DFT results

We ran r2SCAN on r2SCAN+rVV10 geometries on an F atom (bonded to Si of the surface) of reacted hexafluorobutadiene (split into C4F5 (on Si) and F (on Si)) on Si(100)-(2×1) with two F atoms per dimer, one at each end (0.85 nm⁻² coverage) (remark: other products may be lower) and found that its ground-state QTAIM charge of F is -0.85 e, its Q_Bader of F (final state, incl. core-hole charge) is -0.05 e and its adsorbate's uptake of Bader electrons in response to core ionisation (overstates the charge transfer) is 0.18. When a Ti atom (in C6H18N3Ti; bonded to 3 N, and to O of the surface) of the adsorbed product of the step O-H* + Ti(NMe2)4 → O-Ti(NMe2)3* + HNMe2 on 4H-SiC(0001), with one OH on each top Si atom (coverage 1.02 per nm²) is calculated with PBEsol ΔSCF on r2SCAN+rVV10 geometries (remark: its lab check passed, but had no case like this; an idealized termination; its calibration, in a metal, may not carry over; the product may have lower forms; less sure for a transition metal in a compound), the Ti 2p3/2 BE (vs. E_vac of the adsorbate-free surface, one-point calibration to experiment) is 460.94 eV. When Si3H8(ads) → SiH3SiH2SiH2(ads) + H(ads) on NbSi2(10-12) (Si termination, Br precoverage 6.5 nm⁻²) (1.53 nm² surface supercell) is calculated with harmonic transition-state theory on r2SCAN+rVV10//rev-vdW-DF2 (remark: the same calculation in rev-vdW-DF2 missed its lab check on clean surfaces' barriers; the surface itself rearranges; the layer rearranges into a higher form than its reference, and a lower one may exist; the barrier may be far too high, as the top wasn't joined to the reactant; getting through the layer probably has a higher barrier; no saddle, as the path falls straight to the products), the log10 of the reactive sticking probability at 300 °C, assuming no blocking by the layer is -5.7. When a single Nb atom adsorbed at a close-packed step of Mo(110) is calculated with transition-state theory on PBEsol with r2SCAN+rVV10's prefactor (remark: the same calculation in r2SCAN+rVV10 missed its lab check on barriers; the prefactor is assumed, and may be tenfold off), the rate constant k(25 °C) per path for descent of the step by the exchange mechanism is 22 s⁻¹, the rate constant k(100 °C) per path for descent of the step by the exchange mechanism is 3400 s⁻¹, the rate constant k(250 °C) per path for descent of the step by the exchange mechanism is 1.1e+06 s⁻¹ and the rate constant k(400 °C) per path for descent of the step by the exchange mechanism is 2.6e+07 s⁻¹. When the band of the antisymmetric C-H stretch of CH3 bonded to N (the lower in wavenumber of 2 such; 7 modes per cell) at the reacting site after the step O-H* + Mo(NMe2)4 → O-Mo(NMe2)3* + HNMe2 on α-cristobalite SiO2(101) with 4.9 single silanols per nm² (1.6 nm² cell) is calculated with r2SCAN+rVV10 (remark: such values missed their lab check in r2SCAN+rVV10; the product may have lower forms), the mean harmonic wavenumber weighted by IR intensity is 3019 cm⁻¹, the anharmonicity-corrected wavenumber (Morse model) is 2869 cm⁻¹ and the harmonic wavenumber ν̃ of the deuterated analogue (D instead of H) is 2237 cm⁻¹. We ran HSE06 on r2SCAN geometries on a Ga atom (bonded to 5 O; 3.85 Å from the defect) at interstitial H (charge +1; as a hydroxyl; nearest metals In at 2.5 Å, In at 2.6 Å, In at 2.6 Å, In at 2.7 Å and Ga at 2.8 Å) in amorphous multicomponent oxide with In, Ga and Zn cations in a mole ratio of 4:1:1 (remark: such values missed their lab check; a learned potential made the glass; the sign means little, as η is near 1) and found that its ⁷¹Ga quadrupolar coupling constant C_Q is -12.1 MHz. We ran LAK with a full core hole on r2SCAN geometries on an O atom (neighbours Ga at 1.86 Å (which has 4 O), Ga at 1.94 Å (3 O), Zn at 1.94 Å (4 O); 3.08 Å from the defect) at an O vacancy (charge 0; the missing O was bonded to 1 Ga and 2 Zn; nearest metals Ga at 1.4 Å, Zn at 1.6 Å, Zn at 2.2 Å, Ga at 3.1 Å and Ga at 3.5 Å) in amorphous Ga-Zn-O with Ga:Zn = 1:1 (remark: such values missed their lab check; a learned potential made the glass) and found that its ΔE_onset (O K-edge XAS, relative to the same atom without the defect) is -0.78 eV and its O K-edge XAS centroid shift vs. the same atom in the defect-free structure is -0.09 eV. We ran r2SCAN on HSE06 geometries on vanadium (V, which isn't a vacancy) on Al's site in α-Al2O3 in R-3c (charge -1, spin 3/2, about C3 symmetry, nucleus: Al with 6 O at 1.86 to 1.99 Å, 3.51 Å from the atom with the most spin, mean of 3 alike) and found that its ²⁷Al quadrupolar coupling constant is -5.07 MHz and its site spin magnetisation (Voronoi-cell integration) is 0.003 electrons. We ran RPBE+D4 on Mn at the coincidence interface of Rh(111) with two sheets of graphene (one solute atom per 0.81 nm², matched at 13:16 surface cells, rotated by 13.9°, graphene strained by -1.6% and -1.6%) (remark: the same calculation in r2SCAN missed its lab check; an idealized interface, with no sites tried inside the graphene; its dispersion energy is unsure; its electronic state is unsure) and found that its Rice-Wang change in work of separation per solute atom, solute on the Rh fracture surface (negative if embrittling) is -0.10 eV. When an ordered monolayer of the alcohol C18H38O (R-OH → RO* + H*, R = octadecyl, H* on a surface anion) on (001) face of bare monoclinic ZrO2 (molecular coverage 3.73 nm⁻², 1 per periodic cell) is calculated with rev-vdW-DF2 (remark: this kind of calculation missed its lab check; such changes were mostly too negative; the surface may rebuild to a lower form), the change in work function after coating, taken as the vacuum-level step with band bending neglected is -1.34 eV. When a Mg atom (in C5H5Mg; bonded to 5 C, and to 3 O of the surface) of the adsorbed product of the step O-H* + MgCp2 → O-Mg(C5H5)* + CpH on hydroxylated monoclinic HfO2 (001) facet with 7.6 μ-OH groups per nm² (0.95 nm⁻² coverage) is calculated with PBEsol ΔSCF on r2SCAN+rVV10 geometries (remark: not checked against measurements; the product may have lower forms), the core-level Mg 2p3/2 binding-energy shift relative to Mg bonded to 10 C in gaseous MgCp2 is -1.72 eV. When a bilayer of GaSe-type Ga2SSe (S-Ga-Ga-Se from the bottom) on GaS in AbbA BccB stacking (sites lettered from the bottom, anions in capitals, strained to a common lattice) is calculated with rev-vdW-DF2 with spin-orbit coupling (remark: not checked against measurements), the VBM relative to the vacuum level above (at 0.14 of the way from Γ to K) is -5.823 eV, the VBM weight on layer 1 from the bottom is 48 %, the VBM weight on layer 2 from the bottom is 52 %, the E_CBM(Γ) − E_vac (top side) is -4.001 eV, the fraction of the CBM state localized on layer 1 from the bottom is 70 % and the fraction of the CBM state localized on layer 2 from the bottom is 30 %. When InAs (F-43m) at a substitutional Hg doping level of 2.8×10²⁰ cm⁻³ (In-site dopant fraction x = 1.56%) (periodic impurity array (q = 0), undoped r2SCAN+rVV10 latt. params., w/o SOC) is calculated with LAK on r2SCAN geometries (remark: not checked against measurements), the band velocity at EF normalised to the undoped value after correction for band folding by the dopant array is 0.94, the Bloch character of the unfolded band at the Fermi energy is 85 %, the Hg contribution to the band at the Fermi level is 3.8 % and the host band weight on the substitution site before doping (at the Fermi surface) is 0.4 %. When extra C atom at an interstitial site near the amorphous HfO2/amorphous In3GaZn2O8 interface (0.9 Å into the amorphous In3GaZn2O8 from interface 2, bonded to 3 O at charge +4, bonded to 1 In + 2 O at charge +2) is calculated with DFT-r2SCAN (remark: one site in one model; includes a wider rearrangement of the stack; not converged with the cell's size; its depth differs with its charge; the same calculation in HSE06 missed its lab check), the effective correlation energy U_eff at charge state +3 is -2.68 eV. We ran HSE06 on r2SCAN geometries on an In atom (bonded to 5 O and 1 H; to 6 O without the defect; 2.37 Å from the defect) at an O vacancy with one H 2.5 Å away (charge -1; as H on metal; the missing O was bonded to 1 In and 3 Zn; the metals nearest to the vacant site are In at 1.6 Å, Zn at 1.8 Å, Zn at 1.8 Å, Zn at 2.1 Å and In at 3.4 Å) in amorphous In-Zn-O with In:Zn = 1:2 (remark: such values missed their lab check, which had only other elements; a learned potential made the glass; it may ionize in a larger cell; metals trap two of the electrons, and in HSE06 such forms are almost never as stable as charge +1) and found that its ¹¹⁵In quadrupolar coupling constant C_Q is 296 MHz. When COH(a) → CO(a) + H(a) on Ti5Si3(0001)-Si/Ti is calculated with RPBE//rev-vdW-DF2 (remark: not checked against measurements; the program warned about an electronic state), the ΔE_rxn (species adsorbed separately) is -1.91 eV.